- Si(111) with every top Si atom bearing a single F, etch step (*Si)3Si• + HCl(g) → (*Si)3SiCl + H(g) (the dangling bond taking Cl from HCl), 1.15 nm² slab cell: transition-state theory on HSE06-D3(BJ)//r²SCAN+rVV10 with a CCSD(T) cluster correction (remark: this method missed its lab check on barriers; semilocal DFT tends to lower or remove radicals' barriers) log10(rate/s⁻¹) per free site, from the gas at 1 Torr and 25 °C -9.3, log10(rate/s⁻¹) per free site, from the gas at 1 Torr and 250 °C -3.6, log10(rate/s⁻¹) per free site, from the gas at 1 Torr and 600 °C -0.3, log10 of the kinetic constant in s⁻¹ for the adsorbed molecule passing over the barrier at 25 °C -3.5, log10 of the kinetic constant in s⁻¹ for the adsorbed molecule passing over the barrier at 250 °C 3.4
- amorphous SiO2 with 4.1 OH per nm², etch step (*O)2Si(OH)2 + H2O(g) → (*O)Si(OH)3 + *OH (H2O breaking the Si-O back bond; once the site has reacted with 1 H2O), at the Si that starts bonded to O at 1.61, O at 1.63, O at 1.63 and O at 1.63 Å, whose 1.63 Å bond breaks, 1.45 nm² cell: transition-state theory on r²SCAN+rVV10 (remark: this method missed its lab check on barriers; one patch of a glass that a learned potential made; one site of one small amorphous model; the surface is metastable, as it has a lower form) log10(r/s⁻¹) for barrier crossing per vacant site from the gas at 1 Torr and 250 °C -6.9, log10(r/s⁻¹) for barrier crossing per vacant site from the gas at 1 Torr and 600 °C -3.4, log base 10 of the per-second reaction rate constant of the adsorbed species at 25 °C -14.0, log base 10 of the per-second reaction rate constant of the adsorbed species at 250 °C -2.9, log base 10 of the per-second reaction rate constant of the adsorbed species at 600 °C 3.0